cubic F6Fr2RbZn (#225)
functional: r2SCAN
TC: 55 K
magnetic transition temperature (MFA): 73 K
Curie-Weiss temperature θCW: 73 K
magnon bandwidth: 77 meV
spin-wave exchange stiffness D: 516 meV Å²
exchange stiffness A: 1.0 pJ/m

rhombohedral PbSnTe2 (#160), gadolinium-for-tin substitution, growth conditions giving the lowest defect formation energy
functional: r2SCAN+rVV10 with HSE06 band edges
remark: further charges may be stable
formation energy (charge +1, Fermi level at VBM): -0.02 eV

orthorhombic CuFeRb2Se4 (#70)
functional: r2SCAN + spin-orbit coupling
MAE density: 0.86 MJ/m³
E_MAE: 1.2 meV per magnetic atom

tetragonal Au2CaMg9 (#141)
functional: r2SCAN
abs(CQ) for Au: 133 MHz
highest Au NQR frequency: 68.4 MHz